DFT results

With r²SCAN+rVV10, we obtain for LiInSi in P63mc a G-modulus of 39 GPa and a Young's modulus (Y) of 95 GPa. Calculations on SrCu2Sn2Te4 in Cm with derived from perturbation theory for the dielectric response (r²SCAN) yield a mean Born effective charge Z* of tin of 5.39 e and a highest principal index of refraction of 4.62. With r²SCAN, we obtain for Y₄GaS₃ in No. 221 a ΔHf of -1.93 eV/atom. Calculations on the (100) surface of LaSeS in P21/c with r²SCAN yield a surface energy σ of 0.63 J/m^2.